DFT results

With r2SCAN+rVV10, we obtain for ordered AgIn0.5Ga0.5S0.5Se1.5 in P1 a ΔEf of -0.54 eV per atom.
With MACE-MPA-0 (machine-learned potential), we obtain for YGa3Al2 in P-3m1 a volume of 19.1 A^3/atom.
Calculations on H2HgF4 in C2/m (at 1.5 GPa) with optB88-vdW yield a calculated min. direct gap of 2.837 eV.
With DFT-HSE06, we obtain for Ca2InPN4 in Pmn21 a calculated band gap of 2.12 eV.
Calculations on Mg2ScNbO6 in C2/m with HISS yield a calculated band gap of 4.95 eV.
With DFT-PBEsol, we obtain for CSi3 in P-3m1 a volume of 14.5 A^3/atom.
Calculations on KNaHgTe2 in I-4m2 with WC yield a frequency of the lowest Γ-point optical mode (negative values denote imaginary frequencies) of 57.25 cm^-1.
Calculations on rhombohedral barium titanate (+0.8% biaxial strain in the (11-20) plane) with DFT-r2SCAN yield an E(ε) − E(0) of 1.315 meV/atom and a mean in-plane stress (negative in compression) of 1.988 GPa.
Calculations on GaPSSe3 in P1 with PBE0 yield a volume of 26.1 A^3/atom.
With DFT-r2SCAN, we obtain for Nb2MoPt in Immm a N(E) within ~0.4 eV of EF of 1.035 states/eV per atom.
With DFT-r2SCAN, we obtain for Ta2WN3 in Amm2 a calculated band gap of 0.00 eV.
With DFT-HSE06, we obtain for ordered CdS0.4Se0.2Te0.4 in R3m a calculated min. direct gap of 0.826 eV and a hole effective mass (harmonic mean over directions) of 0.302 mₑ.